DFT results

crystal  space group  functional  remark  result
IrCrV<sub>14</sub>  Cmmm  r²SCAN  -  states at Fermi level with spin-orbit coupling 1.17 per eV per atom; cohesive energy with spin-orbit coupling 4.81 eV/atom
KTaOBr4  C2  r2SCAN+rVV10  -  quadrupole coupling size (Ta) 4451 MHz; highest NQR line (Ta) 953 MHz; field gradient Vzz (O) -0.96 ×10²¹ V/m²; field gradient's asymmetry (O) 0.65; quadrupole coupling size (O) 0.596 MHz; highest NQR line (O) 0.167 MHz
C16H12F3NO3  P-1  r2SCAN+rVV10  -  mean Bader basin volume (C) 9.6 Å³; mean Bader basin volume (H) 5.6 Å³; mean Bader basin volume (O) 18.2 Å³; mean Bader basin volume (N) 13.5 Å³; mean Bader basin volume (F) 14.6 Å³
ScGeSbO6  P42nm  r²SCAN  -  energy above hull 48 meV/atom; cohesive energy 5.33 eV/atom; density 5.67 g/cm³; formation energy with spin-orbit coupling -2.269 eV/atom
Al<sub>2</sub>Mg<sub>2</sub>La  I4/mmm  r²SCAN  -  unscreened plasma energy of free electrons 3.79 eV; least unscreened plasma energy over polarisations 3.52 eV; lowest plasmon 12.17 eV; plasmonic quality −ε1/ε2 at 633 nm 0.13; sunlight absorbed by an opaque piece 39 %; daylight through a 10 nm film 22 %
Sn<sub>2</sub>ZnBa<sub>8</sub>  C2/m  r²SCAN  -  shear modulus 9.5 GPa; Young's modulus 23.5 GPa; Poisson ratio 0.24; density 4.60 g/cm³; hydrostatic bulk modulus 14.7 GPa; universal anisotropy index 0.54
ZnHfBaAs<sub>3</sub>  P2<sub>1</sub>/m  r2SCAN+rVV10  -  states at the Fermi level 0.38 per eV per atom
AuIrBa<sub>2</sub>Ge  P4/nmm  r²SCAN  metallic, and in good metals electrons carry most of the heat  bulk over shear modulus 2.81; longitudinal sound speed 2.59 km/s; transverse sound speed 1.27 km/s; mean sound speed 1.43 km/s; Debye temperature 135 K; minimum lattice thermal conductivity 0.29 W/(m K)
MgNa<sub>4</sub>Si<sub>2</sub>Se<sub>6</sub>  C2  r²SCAN  -  electron density of states mass 1.3 m_e; effective density of conduction states at 300 K 3.6e+19 per cm³; distance to the next conduction band 0.51 eV; hole mass 2.5 m_e; hole density of states mass 5.6 m_e; effective density of valence states at 300 K 3.3e+20 per cm³
SnSc<sub>4</sub>N<sub>3</sub>  P6<sub>3</sub>/mmc  r²SCAN  -  field gradient Vzz (Sn) -31.7 ×10²¹ V/m²; field gradient's asymmetry (Sn) 0.00
MgPd12Bi3  P4/mmm  r²SCAN  -  interband ε2 (3 eV) 12; interband ε2 (5 eV) 6.5
ordered Ba<sub>0.2</sub>Sr<sub>0.8</sub>S  Immm  r2SCAN+rVV10  -  mean electron effective mass 0.45 electron masses
BeCdSe<sub>2</sub>  P-4m2  r²SCAN  -  mean electron effective mass 0.18 electron masses
Al<sub>3</sub>Ag<sub>7</sub>Sr<sub>2</sub>  P2/m  r²SCAN  -  shear modulus 32.5 GPa; Young's modulus 84.6 GPa; Poisson ratio 0.30; density 6.71 g/cm³; hydrostatic bulk modulus 70.7 GPa; universal anisotropy index 0.10
Ca3Pd8Au  R3m  r²SCAN  -  formation energy -0.58 eV per atom
RhGdSr<sub>3</sub>O<sub>6</sub>  R-3c  r²SCAN  -  electrons per atom (filled shells, Gd 5d) 1.3; band centre from the valence band top (filled shells, Gd 5d) -3.44 eV; electrons per atom (filled shells, Gd 4f) 7.1; band centre from the valence band top (filled shells, Gd 4f) -3.16 eV; electrons per atom (filled shells, Rh 4d) 7.3; band centre from the valence band top (filled shells, Rh 4d) -2.46 eV